- NiZn₂Cu₄ (R3m): SOGGA near-Fermi-level density of states (DOS, window half-width ≈ 0.2 eV) 0.441 states/eV per atom
- β-MoGe₂, (100)-plane biaxial strain: +1.2%: MS2 near-Fermi-level density of states (DOS, window half-width ≈ 0.2 eV) 0.196 states/eV per atom, average band velocity magnitude at EF 3.877 10⁵ m/s